DFT results

DD-r2SCANH with spin-orbit coupling predicts that TaPtAl (F-43m) has an excess of the least direct gap over the band gap by DD-r2SCANH of 0.07 eV.
r2SCAN+U+rVV10 predicts that Cs2Cu3O4 (R-3m) has a bulk modulus of 46 GPa.
r²SCAN predicts that PbCd3Ti4O12 (R-3) has a bulk modulus of 55 GPa.
RPBE predicts that ThCr2Si2-type LaNi2As2(103) (remark: on (103), nearest to Ni) has a barrier to splitting gaseous H2 in RPBE of 0.90 eV, a transition-state energy for splitting H2 in RPBE of 0.90 eV and an energy of H2's fragments side by side in RPBE of 0.78 eV.
r²SCAN gives Ni5AlP (P4/mmm) a shear modulus of 99 GPa and a Young's modulus of 254 GPa.
r²SCAN gives Hf3Co8Ni4 (Fm-3m) a largest atomic moment of 1.60 μB, a magnetisation of 0.72 T, a size of the spin polarisation at Fermi level of 51 % and a lead of parallel spins over the best other order of 68 meV per magnetic atom.
the study of a defect (r2SCAN+rVV10, against HSE06's band edges, with one trapped carrier's self-interaction removed) gives a substitutional Ge impurity at the As site (GeAs) in LiGaAl2As2Se2 (P-4m2) a defect's formation energy in mid-gap, under the growth that favours it of 0.66 eV.
r²SCAN predicts that TlBiS2 (R-3m) has a shear modulus of 24 GPa and a Young's modulus of 61 GPa.
r2SCAN+rVV10 gives Rb31Ga(BF4)2Br24Cl6 (R3m) a shear modulus of 7 GPa and a Young's modulus of 19 GPa.
r²SCAN gives MoIrPt2 (I4/mmm) a density of 18.83 g/cm³, an energy above competing phases of 153 meV/atom, a cohesive energy of 6.21 eV/atom and a states at Fermi level of 1.11 per eV per atom.
HSE06 gives zinc aluminum telluride (I-42m) (carriers: holes) a hole mass in HSE06, in the lightest direction of 0.48 mₑ, a hole mass in HSE06, in the heaviest direction of 0.71 mₑ, an assured density-of-states mass of the holes in HSE06 of 0.46 mₑ, a complexity factor of the holes in HSE06 of 0.8, an assured complexity factor of the holes in HSE06 of 0.8 and a least vertical distance from the holes' band to the next, near its edge, in HSE06 of 0.09 eV.
r2SCAN+rVV10 gives NdSmO2Br2 (Pmma) a hole self-trapping energy of 0.26 eV and a depth of the self-trapped hole's level of 1.20 eV.